Calculated properties

Compound & Space group & Theory & Result \\
\hline
ICl (iodine monochloride) & Aem2, #39 & r2SCAN+rVV10 & net magnetic moment 0.00 μB/atom \\
Rb$_4$Te$_2$O$_3$ & P3m1, #156 & r2SCAN with independent particles and HSE06's gap, at 589 nm & birefringence at 589 nm, if that lies below the direct gap 0.081; refractive index at 589 nm, if that lies below the direct gap 1.99 \\